| Formula | Symmetry | Method | Calculated band gap [eV] |
|---|---|---|---|
| Cd4AsP7 | P2 | HSE06 | 1.34 |
| Ta2VMo3 | P4/mmm | r2SCAN-L | 0.00 |